DFT results

[BEEF-vdW] Pd13Zr7 in C2/m, #12, interstitial H (H_i): binding energy of one added H atom = 0.20 eV, volume that one added H atom takes up = 3.7 Å³, change of the cell's net moment with one H atom added = 0.00 μB